At the r2SCAN+rVV10//rev-vdW-DF2 level, the reaction Ru(C2H5)Cp(CO)2* → Ru(C2H5)(CO)2* + (Cp)* on Ru(10-15) precovered with 4.1 C2H5 per nm² (slab area 1.69 × 10⁻¹⁴ cm² per cell) (remark: the same calculation in rev-vdW-DF2 missed its lab check on clean surfaces' barriers; the barrier may be far too high, as the path may not begin at the reactant's lowest pose; the saddle has no imaginary mode on a rigid slab; DFT didn't follow the whole path; it binds differently on the clean surface; the clean surface's value is doubtful) shows an energy of the transition state less that on the clean surface, both relative to the gas of 2.02 eV.
At the hybrid DFT (HSE06) level, an O vacancy with added F near the interface of orthorhombic HfO2(100) on amorphous SiO2 (0.7 Å into the orthorhombic HfO2 from interface 1) (remark: one site in one model; this method missed its lab check) shows an isotropic Hf-177 hyperfine coupling of the atom with the most spin (charge state 0) of -17.9 MHz.
According to DFT-PBEsol, perovskite BaTiO3 with 1 Sr for Ba and 1 Hf for Ti in 8 formula units (one quasi-random cell, stress-free, space group R3m, pseudocubic axes a ≤ b ≤ c) (remark: not checked against measurements) has a lattice constant a of 4.004 Å, a lattice constant b of 4.004 Å, a lattice constant c of 4.004 Å, a volume per formula unit of 64.20 Å³, a mean bond angle at the anions that join octahedra of 173.0 degrees and a largest deviation of a cell angle from 90° of 0.2 degrees.
At the r2SCAN with HSE06 band edges level, interstitial cobalt (Co_i) in o-hafnia (Pca21) (remark: a lower state may be missing; a further charge may be stable) shows a lowest stable charge of -3 e.
At the hybrid DFT (HSE06) level, cobalt-doped wurtzite ZnO (16.7% of cation sites) (stress-free, Zn40Co8O48 SQS supercell, one configuration) (remark: not checked against measurements; an electronic state is unsure) shows a lattice constant a of 3.252 Å and a lattice constant c of 5.220 Å.
At the DFT (r2SCAN) level, iridium diffusion via vacancies in divanadium nitride (P-31m) (on the V sublattice, in a pair with one V vacancy) (remark: not checked against measurements) shows a solute-vacancy binding energy (positive if they attract) of 0.52 eV.
According to DD-PBE0 on HSE06 geometries, the carbon-carbon pair (CB–CB) in h-boron nitride (P63/mmc) (at the measured lattice, charge +1, spin 1/2, about C2v symmetry, nucleus: N with 1 C at 1.39 Å and 2 B at 1.46 to 1.47 Å, 1.39 Å from the atom with the most spin, mean of 2 alike) has an isotropic ¹⁴N hyperfine coupling a of -1.00 MHz, an axial ¹⁴N hyperfine coupling b (A∥ = a + 2b) of 3.36 MHz, a quadrupole coupling eQVzz/h of ¹⁴N of 2.53 MHz and a net spin on the atom (in its Voronoi cell) of 0.056 electrons.
According to rev-vdW-DF2, SiH2I on Si-terminated Mo3Si(110) with 3.7 preadsorbed N(CH3)2 per nm² (slab area 1.35 × 10⁻¹⁴ cm² per cell) (remark: the search may have missed a lower arrangement of the layer) has a shortest bond from adsorbate Si to surface Mo of 2.50 Å, a shortest bond from adsorbate Si to surface Si of 2.61 Å, a shortest bond from adsorbate H to surface Mo of 1.87 Å, a longest Si-H bond length within the adsorbate of 1.65 Å and a Si-I bond length within the adsorbate of 2.62 Å.